## Bi2Rb6SC4O16 (Fd-3)
MACE-MPA-0 (machine-learned potential) results
heat of formation: -1.69 eV atom⁻¹

## NaKRbP (P6_3mc)
PET-MAD-S 1.6 (machine-learned potential) results
heat of formation: -0.38 eV atom⁻¹

## AlAuO2 (Pna2_1)
HSE06 results
heat of formation: -1.79 eV atom⁻¹

## Au3CuMn2 (Cmmm)
PET-OMat-S (machine-learned potential) results
remark: doubtful: it relaxed to a cell whose proportions differ from the given one's by over 8%
heat of formation: -0.06 eV atom⁻¹

## GaIn3Sr2O8 (R-3m)
r2SCAN+rVV10 results
heat of formation: -2.24 eV atom⁻¹

## AlIrLu (P-62m)
PBEsol results
heat of formation: -0.91 eV atom⁻¹

## CdMnAu2 (Fm-3m)
WC results
heat of formation: -0.05 eV atom⁻¹

## TiZrTe6 (P-1)
LDA results
remark: doubtful: it includes the strain energy of another functional's geometry
heat of formation: -0.61 eV atom⁻¹

## AlTiN2 (R-3m)
r²SCAN results
heat of formation: -1.62 eV atom⁻¹

## Fe4CoGe2 (R-3m)
MACE-MPA-0 (machine-learned potential) results
heat of formation: -0.09 eV atom⁻¹

## AgRbC2 (P4/mmm)
PET-MAD-S 1.6+D3(BJ) (machine-learned potential) results
heat of formation: 0.33 eV atom⁻¹

## RuSi (Pmmn)
vdW-DF-cx results
remark: doubtful: it includes the strain energy of another functional's geometry
heat of formation: -0.46 eV atom⁻¹
expt.: RuSi (phase not stated): formation enthalpy -84.098 kJ/mol

## W3NbSSe7 (P3m1)
LDA results
remark: doubtful: it includes the strain energy of another functional's geometry
heat of formation: -0.67 eV atom⁻¹

## CdLi2GeSe2Te2 (Ama2)
rVV10 results
remark: doubtful: it includes the strain energy of another functional's geometry
heat of formation: -0.50 eV atom⁻¹

## Al3AgEu (I4mm)
r²SCAN results
heat of formation: -0.37 eV atom⁻¹

## In2Pt (I4/mcm)
OFR2 results
remark: doubtful: it includes the strain energy of another functional's geometry
heat of formation: -0.45 eV atom⁻¹